Simulation summary

Compound & Symmetry & Case & Theory & Result \\
\hline
In3Al2P3Sb2 & Cm, monoclinic & neutral Sb-on-Al antisite defect (Sb_Al) (next to 4 P), 30-atom cell, chemical potentials of the pure elements & SevenNet-0 (machine-learned potential) & energy of formation 1.08 eV \\
Sc2AlN3 & P2_1/m, monoclinic & - & GGA-PBEsol & transverse sound velocity vt of the polycrystalline aggregate 6.018 km s⁻¹; Debye temperature (elastic) 912.6 K \\
L12 TaIr3 & Pm-3m, cubic & substitutional Rh on the Ir site (Rh_Ir), substitution level 1/24 & r2SCAN meta-GGA & substitution energy E_sub 0.10 eV \\
Nb4GaC2P & P-6m2 & (11-20) surface, 8.0 Å film & GGA-PBEsol & surface energy γ 2.77 J/m² \\